| Formula | Symmetry | Theory | Remark | E_f [eV per atom] |
|---|---|---|---|---|
| Ga2Se2Te | #160 | rev-vdW-DF2 | doubtful: it includes the strain energy of another functional's geometry | -0.33 |